Calculated properties

Compound, Symmetry, System, Functional, Remark, Formation energy [eV]
SnGe5, "P1, triclinic", "neutral Ge vacancy (V(Ge)) (site 5 of 10), Ge-rich limit, 36-atom supercell", DFT-r2SCAN, -, 2.34
MgZn3S3Te, "Pm, monoclinic", "neutral Zn vacancy (V(Zn)) (site 2 of 3), 32-atom supercell, referenced to the pure elements", TM, doubtful: it includes the strain energy of another functional's geometry, 2.84
ScZr4Ni5Sn5, "R3m, rhombohedral", "neutral Zr on the Sn site (Zr(Sn)) (site 3 of 5), 45-atom supercell, referenced to the pure elements", DFT-PBEsol, -, 3.05
ordered Sn0.3Ge0.3Si0.4, "Cm, monoclinic", "neutral Ge vacancy (V(Ge)) (next to 1 Ge and 3 Si), 30-atom supercell, referenced to the pure elements", DFT-PBEsol, doubtful: a label or description may not fit the structure that was computed, 1.74
YCo2Zn, R3m, "neutral Zn vacancy, 32-atom cell, from the pure elements", SevenNet-l3i5 (machine-learned potential), -, 1.33
Mg2IrSi2, "P4/mbm, tetragonal", "neutral Si on the Mg site (Si(Mg)), 40-atom supercell, referenced to the pure elements", OFR2, doubtful: it includes the strain energy of another functional's geometry, 1.03
Hf2V3Pt, "R-3m, rhombohedral", "neutral Pt vacancy (Vac(Pt)), 24-atom supercell, referenced to the pure elements", DFT-HSE06, doubtful: it includes the strain energy of another functional's geometry, 6.11
Sn2GeSi, I-42d, "neutral Ge-on-Sn antisite, 32-atom cell, from the pure elements", PET-OMAD-S (machine-learned potential), -, 0.01
MgPt4PdSb, "P4/mmm, tetragonal", "neutral Mg vacancy (V(Mg)), 28-atom supercell, referenced to the pure elements", DFT-HSE06, doubtful: it includes the strain energy of another functional's geometry, 4.12
HfPt4Se10, P-3m1, "neutral Pt interstitial, 45-atom cell, from the pure elements", optB88-vdW, doubtful: it includes the strain energy of another functional's geometry, 1.54
Zr7As4, "P-1, triclinic", "neutral As self-interstitial (As(i)), Zr-rich limit, 44-atom supercell", r²SCAN+SOC, doubtful: it includes the strain energy of another functional's geometry, 4.30
NbMo8, "I4/mmm, tetragonal", "neutral Nb on the Mo site (Nb(Mo)) (next to 8 Mo), Nb-rich limit, 27-atom supercell", r²SCAN+rVV10, -, -0.36
Ti2Ni3Cu, "P-3m1, trigonal", "neutral Cu vacancy (V(Cu)), 36-atom supercell, referenced to the pure elements", DFT-r2SCAN, -, 1.79
Hf8CN5, "Cm, monoclinic", "neutral Hf vacancy (V(Hf)) (site 6 of 8), 28-atom supercell, referenced to the pure elements", MS-B86bl, doubtful: it includes the strain energy of another functional's geometry, 2.28
VWRu6, "P-6m2, hexagonal", "neutral vanadium on the Ru site (site 1 of 2), 24-atom supercell, referenced to the pure elements", AM05, doubtful: it includes the strain energy of another functional's geometry, -0.11
Rh5CuAl4, "P4/mmm, tetragonal", "neutral Rh on the Al site (Rh(Al)) (8-fold site), 40-atom supercell, referenced to the pure elements", MACE-MPA-0 (machine-learned potential), -, 3.34
ordered ZrS0.4Se1.6, "C2/m, monoclinic", "neutral S vacancy (V(S)), 30-atom supercell, referenced to the pure elements", PET-OMat-S (machine-learned potential), doubtful: it includes the strain energy of another functional's geometry, 2.91
In4Ga3PAs6, "P1, triclinic", "neutral As on the Ga site (As(Ga)) (site 3 of 3), 28-atom supercell, referenced to the pure elements", MACE-MPA-0 (machine-learned potential), -, 1.57
RuAgO3, "Pmmm, orthorhombic", "neutral H interstitial (H(i)), 30-atom supercell, referenced to the pure elements", DFT-r2SCAN, -, -0.21
GaAl6N3P4, "R3m, rhombohedral", "neutral Ga on the Al site (Ga(Al)) (site 5 of 6), 42-atom supercell, referenced to the pure elements", DFT-HSE06, doubtful: it includes the strain energy of another functional's geometry, 0.46
CdHgZnSe3, P1, "neutral Cd-on-Hg antisite (site 1 of 2), 24-atom cell, from the pure elements", DFT-PBEsol, -, -0.76
LaRhPd2Al4, "R-3m, rhombohedral", "neutral La vacancy (V(La)), 32-atom supercell, referenced to the pure elements", WC, doubtful: it includes the strain energy of another functional's geometry, 3.58
CoPtNi2Al4, "I4/mmm, tetragonal", "neutral Co on the Pt site (Co(Pt)), 32-atom supercell, referenced to the pure elements", DFT-r2SCAN, -, 0.79
Mg3Zn4O7, "C2/m, monoclinic", "neutral Mg on the Zn site (Mg(Zn)) (site 1 of 2), 42-atom supercell, referenced to the pure elements", PBEsol+D3(BJ), doubtful: it includes the strain energy of another functional's geometry, -2.99